Relaxed structures from a DFT study of a free-standing (-101) film of 8 cation layers cut from monoclinic (P21/c) ZrO2; with 3 × (O replaced by NH) on each face per 35 Å² cell

They can include metastable forms, forms that only their symmetry keeps from distorting, and reference structures, such as a clean host or a free molecule. Many lattices were held, and may come from another functional. Learned potentials proposed many of the starting structures, and made any amorphous part.

A film (6 H, 6 N, 26 O and 16 Zr atoms), relaxed in r2SCAN+rVV10:
54
Lattice="5.2336 0 0 0 6.7597 0 0 0 31.7" pbc="T T F"
H 2.024 4.559 6.988
H 4.823 1.146 7.981
H 0.735 4.481 8.008
N 1.757 4.491 7.97
N 4.086 1.117 8.682
O 1.534 1.02 8.956
Zr 2.79 2.828 9.18
N 4.09 4.451 9.217
Zr 2.871 6.153 9.203
O 1.168 3.082 10.373
Zr 0.243 1.129 10.51
O 1.34 5.9 10.753
Zr 5.006 4.45 11.043
O 3.93 6.425 11.025
O 3.879 2.537 11.166
O 1.48 1.256 12.207
Zr 2.371 6.142 12.649
O 1.305 4.193 12.846
O 3.879 4.547 12.882
Zr 2.76 2.646 13.055
O 3.659 0.776 13.51
O 1.012 6.304 14.187
Zr 0.163 4.382 14.617
O 1.252 2.403 14.772
O 3.884 2.866 14.909
Zr 4.973 0.9 15.098
O 4.093 5.748 15.51
O 1.476 4.525 16.19
Zr 2.356 2.612 16.602
O 1.267 0.647 16.791
O 3.868 1.11 16.928
Zr 2.78 5.891 17.082
O 3.63 3.968 17.512
O 1.043 2.736 18.19
Zr 0.144 0.866 18.645
O 1.263 5.724 18.818
O 3.922 6.079 18.852
Zr 4.989 4.13 19.051
O 4.099 2.257 19.492
O 1.266 0.975 20.53
O 1.315 3.845 20.675
Zr 2.39 5.823 20.657
O 3.959 4.371 20.947
Zr 2.861 2.382 21.186
O 3.788 0.43 21.324
Zr 0.174 0.681 22.52
Zr 0.257 4.115 22.496
N 1.474 5.82 22.481
O 4.151 2.493 22.742
N 1.472 2.389 23.018
H 2.208 2.361 23.719
H 3.353 5.789 23.693
N 4.376 5.779 23.73
H 4.642 5.711 24.712

A film (6 H, 6 N, 26 O and 16 Zr atoms), relaxed in r2SCAN+rVV10:
54
Lattice="5.2336 0 0 0 6.7597 0 0 0 31.7" pbc="T T F"
H 2.017 4.558 6.986
H 4.82 1.145 7.978
H 0.731 4.479 8.009
N 1.754 4.489 7.968
N 4.084 1.116 8.68
O 1.532 1.018 8.952
Zr 2.788 2.827 9.178
N 4.088 4.45 9.215
Zr 2.87 6.152 9.201
O 1.164 3.081 10.369
Zr 0.242 1.128 10.506
O 1.337 5.899 10.749
Zr 5.003 4.448 11.041
O 3.927 6.424 11.024
O 3.876 2.536 11.165
O 1.479 1.255 12.201
Zr 2.367 6.141 12.645
O 1.302 4.192 12.841
O 3.875 4.545 12.882
Zr 2.755 2.644 13.052
O 3.65 0.774 13.514
O 0.999 6.304 14.177
Zr 0.158 4.382 14.613
O 1.242 2.401 14.765
O 3.877 2.865 14.91
Zr 4.966 0.898 15.1
O 4.094 5.745 15.519
O 1.48 4.526 16.177
Zr 2.349 2.611 16.594
O 1.263 0.646 16.782
O 3.86 1.11 16.935
Zr 2.774 5.89 17.088
O 3.614 3.962 17.525
O 1.023 2.737 18.169
Zr 0.142 0.865 18.642
O 1.255 5.724 18.797
O 3.917 6.079 18.866
Zr 4.991 4.132 19.047
O 4.115 2.261 19.533
O 1.288 0.958 20.493
O 1.338 3.876 20.643
Zr 2.373 5.829 20.657
O 3.972 4.363 20.965
Zr 2.843 2.394 21.205
O 3.79 0.449 21.335
Zr 0.148 0.696 22.523
Zr 0.221 4.106 22.477
N 1.449 5.819 22.482
O 1.387 2.375 22.777
N 4.062 2.531 23.017
H 3.302 2.45 23.687
H 3.352 5.798 23.736
N 4.375 5.797 23.742
H 4.666 5.705 24.714
